Simulation summary

We ran PBE on CdHgSSe(11-20) surface [R3m, rhombohedral] (6.5 Å thick layer) and found that its E_surf is 0.24 J/m2.
We ran LDA on the (100) surface plane of indium aluminum antimonide (In2AlSb3) [I-4m2, tetragonal] (4.6 Å thick layer) (remark: doubtful: it includes the strain energy of another functional's geometry) and found that its E_surf is 0.51 J/m2.
We ran PET-OMat-S (machine-learned potential) on the (010) surface of NiTi [P21/m] (6.0 Å film) and found that its E_surf is 2.09 J/m2.
When E-phase TiNiSi(010) surface (5.4 Å thick layer) is calculated with LDA (remark: doubtful: it includes the strain energy of another functional's geometry), the E_surf is 3.06 J/m2.
When the (010) surface of BaSrZn2O2S2 [Amm2] (7.7 Å film) is calculated with PET-OMat-S (machine-learned potential), the E_surf is 0.62 J/m2.
We ran MACE-MPA-0 (machine-learned potential) on the (110) surface plane of niobium tungsten chromium nitride (NbWCr2N2) [P4mm, tetragonal] (4.2 Å thick layer) and found that its E_surf is 1.90 J/m2.
When the (100) surface of PtCu3 [P2/m] (4.2 Å film) is calculated with EAM (force field), the E_surf is 2.50 J/m2.
We ran PBEsol on the (100) surface plane of hafnium germanate (HfGeO4) [Cmmm, orthorhombic] (9.7 Å thick layer) and found that its E_surf is 1.07 J/m2.
We ran PET-OMat-S (machine-learned potential) on the (010) surface plane of scandium gallium aluminum nitride (ScGaAlN3) [Imm2, orthorhombic] (8.8 Å thick layer) and found that its E_surf is 0.89 J/m2.
When the (100) surface plane of AgCuAl2 intermetallic [Imm2, orthorhombic] (4.4 Å thick layer) is calculated with r2SCAN (remark: doubtful: it includes the strain energy of another functional's geometry), the E_surf is 1.21 J/m2.
We ran r2SCAN on Pd2GeSi(100) surface [P2_1, monoclinic] (9.9 Å thick layer) (remark: doubtful: it includes the strain energy of another functional's geometry) and found that its E_surf is 0.63 J/m2.
We ran PET-OMat-S (machine-learned potential) on the (11-20) surface plane of titanium monosulphide (TiS) [P-6m2, hexagonal] (6.5 Å thick layer) and found that its E_surf is 1.43 J/m2.
When the (100) surface plane of vanadium rhenium silicide (VReSi4) [C2/m, monoclinic] (15.3 Å thick layer) is calculated with r2SCAN (remark: doubtful: it includes the strain energy of another functional's geometry), the E_surf is 2.55 J/m2.
When the (110) surface plane of FeNi2Zn intermetallic [Pmmm, orthorhombic] (8.1 Å thick layer) is calculated with PBE (remark: doubtful: it includes the strain energy of another functional's geometry), the E_surf is 2.02 J/m2.
When the (110) surface of TaNb3 [Fm-3m] (7.0 Å film) is calculated with PET-OMat-S (machine-learned potential), the E_surf is 2.07 J/m2.
When the (010) surface plane of ditantalum pentoxide (Ta2O5) [Cmmm, orthorhombic] (6.5 Å thick layer) is calculated with r2SCAN, the E_surf is 0.82 J/m2.
We ran MACE-MPA-0 (machine-learned potential) on WSiC2(11-20) surface [P6_3mc, hexagonal] (6.2 Å thick layer) and found that its E_surf is 2.19 J/m2.
When the (010) surface plane of TiMo intermetallic [Cmmm, orthorhombic] (21.0 Å thick layer) is calculated with RPBE (remark: doubtful: it includes the strain energy of another functional's geometry), the E_surf is 2.01 J/m2.
When the (11-20) surface plane of platinum arsenide (PtAs) [P6_3/mmc, hexagonal] (5.8 Å thick layer) is calculated with PBEsol, the E_surf is 0.86 J/m2.
We ran LDA on Cd2ZnSTe2(010) surface [Imm2, orthorhombic] (8.6 Å thick layer) and found that its E_surf is 0.40 J/m2.
We ran PBEsol on the (11-20) surface plane of gallium aluminum oxide (GaAlO3) [R3c, rhombohedral] (9.8 Å thick layer) and found that its E_surf is 1.84 J/m2.
When the (110) surface plane of FePt2Ni intermetallic [P4/mmm, tetragonal] (7.7 Å thick layer) is calculated with EAM (force field), the E_surf is 2.58 J/m2.
We ran r2SCAN+rVV10 on the (111) surface plane of actinium dihydride (AcH2) [Fm-3m, cubic] (16.9 Å thick layer) (remark: doubtful: it includes the strain energy of another functional's geometry) and found that its E_surf is 0.75 J/m2.
We ran WC on body-centered cubic wolfram(111) surface (7.3 Å thick layer) (remark: doubtful: it includes the strain energy of another functional's geometry) and found that its E_surf is 3.96 J/m2. In the lab, W (Im-3m) shows a mean surface energy of 2.9 J/m² (crystal-vapor).
When antifluorite dipotassium selenide(111) surface [Fm-3m, cubic] (4.3 Å thick layer) is calculated with LDA, the E_surf is 0.22 J/m2.
When the (110) surface plane of strontium boride (SrB6) [Pm-3m, cubic] (8.9 Å thick layer) is calculated with PBEsol, the E_surf is 3.04 J/m2.
We ran PBEsol on the (010) surface of Ge2Sb2Te5 [Cm] (12.0 Å film) and found that its E_surf is 0.23 J/m2.
We ran PET-MAD-S 1.6 (machine-learned potential) on L12 Pd3Sn(111) surface (9.3 Å thick layer) and found that its E_surf is 1.28 J/m2.
We ran PBEsol on rutile tin(IV) oxide(100) surface [P4_2/mnm, tetragonal] (11.9 Å thick layer) and found that its E_surf is 1.29 J/m2.
When the (110) surface plane of white tin (elemental tin) (6.3 Å thick layer) is calculated with PBEsol (remark: doubtful: it includes the strain energy of another functional's geometry), the E_surf is 0.67 J/m2. Experimentally, Sn (I41/amd) has a mean surface energy of 0.68 J/m² (solid at melting point).
We ran PET-OMat-S (machine-learned potential) on the (0001) surface plane of La3Sc intermetallic [P6_3/mmc, hexagonal] (14.2 Å thick layer) and found that its E_surf is 0.64 J/m2.
We ran PBE on the (100) surface of CaNi2Ge2 [I4/mmm] (4.0 Å film) (remark: doubtful: it includes the strain energy of another functional's geometry) and found that its E_surf is 1.24 J/m2.